Calculated properties

Formula & Case & Method & Remark & Result \\
\hline
a free-standing (001) film of 6 cation layers cut from tetragonal (P42/nmc) HfO2 & indexed on a 3.6 × 3.6 × 5.2 Å cell, at +3% biaxial strain, bare, held to its symmetry & one-shot HSE06 on r²SCAN+rVV10 orbitals and geometries & not checked against measurements; keeps its phase only while its symmetry is held; the k-mesh can miss a band edge & mean ionization potential (IP) of the top and bottom surfaces 8.06 eV; χ (mean of both faces) 2.85 eV; calculated E_gap (counting any surface states) 5.22 eV \\
free-standing (111) slab of polar orthorhombic (Pca21) Hf0.5Zr0.5O2 with 5 cation layers & polar axis along c, alternating Hf and Zr planes, 1 HF adsorbed per 45 Å² surface cell on each side & one-shot HSE06 on r²SCAN+rVV10 orbitals and geometries & not checked against measurements; sensitive to the arrangement of H; the k-mesh can miss a band edge & ionization potential of the positively poled surface 6.97 eV; IP (P⁻ surface) 8.47 eV; E_vac − E_CBM at the positive polar face 2.50 eV; electron affinity (EA) on the face with negative polarisation charge 4.00 eV; calculated E_gap (counting any surface states) 4.48 eV \\
freestanding (001)-oriented tetragonal ZrO2 (P42/nmc) thin film with a thickness of 6 cation layers & Miller indices referred to a 3.6 × 3.6 × 5.2 Å cell, 2 HF adsorbed per 26 Å² surface cell on each side & r²SCAN+rVV10 & not checked against measurements; it may have no barrier to the lower form; sensitive to the arrangement of H; only metastable; the k-mesh can miss a band edge & mean ionization potential (IP) of the top and bottom surfaces 7.67 eV; χ (mean of both faces) 3.29 eV; calculated E_gap (counting any surface states) 4.39 eV \\
isolated TiO2(112) slab of 6 cation layers cleaved from bulk anatase (I41/amd) & in-plane cell optimized, areas taken as A_0 (as cut), no surface passivation & HSE06 on r²SCAN+rVV10 geometries & not checked against measurements; the k-mesh can miss a band edge & mean ionization potential (IP) of the top and bottom surfaces 8.95 eV; χ (mean of both faces) 5.12 eV; calculated E_gap (counting any surface states) 3.83 eV \\